First-principles data

Formula & Space group & System & experimental value & Theory & Remark & Computed electronic band gap [eV] \\
\hline
ordered Sn$_{0.5}$Si$_{0.5}$C & P6$_3$mc, #186 & uniaxial strain ∥ [0001]: -1.5%, transverse dimensions constant & - & DFT (PBEsol) & - & 1.1 \\
Tl2TiF6 & P-3m1 & - & - & HSE06 hybrid DFT & - & 4.9 \\
ordered Rb$_2$K$_{0.5}$Na$_{0.5}$AuO & P4/mmm, #123 & -4.5% biaxial strain in (001), no Poisson relaxation & - & LDA (VWN) & doubtful: the gap is so narrow that the bands may be crossed or inverted & 0.0 \\
In$_2$GaP$_3$ & P3m1, #156 & strained +2.4% in shear between [1-100] and [11-20] & - & PBE+D3(BJ) & - & 0.5 \\
Tl$_2$BiSbTe$_4$ & C2/m, #12 & - & - & DFT (PBEsol) & doubtful: the gap is so narrow that the bands may be crossed or inverted & 0.1 \\
1T-SnSe$_2$ & P-3m1, #164 & - & band gap 1.05 eV (approximate value) & HSE06 hybrid DFT & - & 0.9 \\
ordered Ge$_{0.125}$Si$_{0.875}$ & R3m, #160 & - & - & DFT (PBE) & - & 0.5 \\
TaTi$_3$Si$_4$ & Pm, #6 & - & - & DFT (PBE) & - & 0.0 \\
Sn$_3$PbS$_2$Se$_2$ & - & two-dimensional structure & - & PBE0@PBE & - & 2.3 \\
Rb$_2$PtC$_2$ & P-3m1, #164 & cell parameters taken from K$_2$PtC$_2$ & - & DFT-LDA & - & 1.1 \\
Al$_3$AsSb$_2$ & P3m1, #156 & - & - & LDA (VWN) & - & 0.2 \\
KLaZr$_2$O$_6$ & Pmma, #51 & - & - & r2SCAN meta-GGA & - & 3.9 \\
ordered Mg$_{0.25}$Cd$_{0.5}$Zn$_{0.25}$Se & I-4, #82 & ε$_{biax}$ = -2.4% in the (001) plane & - & HSE06@PBE & - & 2.0 \\
GdAu$_2$ & P6/mmm, #191 & 3 GPa & - & rSCAN & - & 0.0 \\
Li$_8$PbO$_6$ & R-3, #148 & strained +2.25% in shear between [1-100] and [0001] & - & DFT (PBEsol) & - & 2.5 \\
Ti$_2$Ni & Fd-3m, #227 & -1.2% [001] uniaxial strain & - & r2SCAN meta-GGA & - & 0.0 \\